DFT results

CuAu2Te4 (space group C2/m, monoclinic), (001) face, t_film = 12.1 Å by PET-OMAD-S (machine-learned potential) -> surface energy γ 0.20 J/m²
Cs5AuBr4 (space group I4/mmm), (100) surface, 10.2 Å film by r2SCAN -> surface energy γ 0.19 J/m²
CsHgFCl2 (space group P21/m, monoclinic), (010) face, t_film = 9.0 Å by PBEsol (remark: doubtful: the cells may differ in a second way, such as a distortion that only some of them made, so their differences needn't come from the stated change) -> surface energy γ 0.13 J/m²
MgZr6Bi2 (space group P-62m, hexagonal), (10-10) face, t_film = 6.7 Å by HSE06 (remark: doubtful: it includes the strain energy of another functional's geometry) -> surface energy γ 1.50 J/m²
Sr3PdP4 (space group Immm, orthorhombic), (010) face, t_film = 13.6 Å by r²SCAN+SOC (remark: doubtful: it includes the strain energy of another functional's geometry) -> surface energy γ 0.92 J/m²
MgPt2Si2 (space group C2/m, monoclinic), (010) face, t_film = 10.3 Å by HISS (remark: doubtful: it includes the strain energy of another functional's geometry) -> surface energy γ 2.20 J/m²
Hf4CuZn3 (space group P4/mmm), (110) surface, 11.4 Å film by r2SCAN -> surface energy γ 1.91 J/m²
In2AlP3 (space group Cmc21, orthorhombic), (010) face, t_film = 10.5 Å by PET-OMat-S (machine-learned potential) -> surface energy γ 0.53 J/m²
Ir3Pt (space group R-3m, rhombohedral), (11-20) face, t_film = 5.5 Å by r2SCAN -> surface energy γ 2.87 J/m²
B4CO4 (space group I-4, tetragonal), (110) face, t_film = 8.1 Å by r2SCAN -> surface energy γ 1.22 J/m²
Fe6SiGe2 (space group P-62m, hexagonal), (10-10) face, t_film = 5.6 Å by r2SCAN -> surface energy γ 1.70 J/m²
FeIr2Ni8 (space group C2/m, monoclinic), (110) face, t_film = 10.3 Å by HISS (remark: doubtful: it includes the strain energy of another functional's geometry) -> surface energy γ 1.64 J/m²